Simulation summary

Formula & Space group & Method & Cell volume per atom [A^3/atom] \\
\hline
Ta2NiIr & I4/mmm & r2SCAN meta-GGA & 15 \\
Rh2MnSi & P4/mmm & r2SCAN meta-GGA & 13 \\